Simulation summary

We ran PBE+D3(BJ) on a nanosheet of ordered InSe0.5S0.5 in P6_3mc, no. 186 (layer number N = 1) (remark: doubtful) and found that its IP is 6.09 eV.
We ran LDA on a sheet of Bi2Sb2SeTe4S (remark: doubtful) and found that its IP is 5.77 eV.
We ran LDA on a (110)-oriented zinc-blende ZnO surface (thickness t = 11.3 Å) and found that its IP is 6.29 eV. When ZnO (P63mc) is measured, the ionisation energy is 7.82 eV (photothreshold).
When a nanosheet of HfPt3Se4Te4 in P3m1, no. 156 (layer number N = 1) is calculated with r²SCAN (remark: doubtful), the IP is 5.56 eV.
We ran PBEsol on a (010)-oriented Sc2InGaN4 surface in P2_1/m, no. 11 (thickness t = 7.9 Å) and found that its IP is 4.06 eV.
We ran HSE06@PBE on a (11-20)-oriented Ga2AlAs3 surface in P3m1, no. 156 (thickness t = 4.1 Å) and found that its IP is 5.76 eV.
When a (11-20)-oriented ordered GaP0.5As0.5 surface in P3m1, no. 156 (thickness t = 3.9 Å) is calculated with HSE06@PBE, the IP is 6.07 eV.
We ran HSE06@PBE on a (11-20)-oriented magnesium germanium nitride surface in P3m1, no. 156 (thickness t = 6.4 Å) and found that its IP is 5.96 eV.
When a (100)-oriented HfSnO4 surface in P2_1/m, no. 11 (thickness t = 11.3 Å) is calculated with TPSS, the IP is 6.89 eV.
We ran LDA on a nanosheet of β-magnesium chloride (2-layer-thick film) and found that its IP is 8.32 eV.
We ran PBEsol+D3(BJ) on the (11-20) surface of CaCd2P2 in P-3m1 (8.6 Å film) and found that its IP is 4.35 eV.
When a (010)-oriented M'-yttrium tantalate surface (thickness t = 16.3 Å) is calculated with AM05, the IP is 7.38 eV.